Computed values

trigonal AgAuB2C2 (No. 164), (0001) in-plane biaxial strain of -3%; rev-vdW-DF2; lattice constant a 2.674 Å; lattice constant c 10.39 Å; density 9.050 g/cm³; mean distance to the nearest neighbour 1.920 Å; shortest distance from Au to its first shell of neighbours 2.674 Å; longest distance from Au to its first shell of neighbours 2.674 Å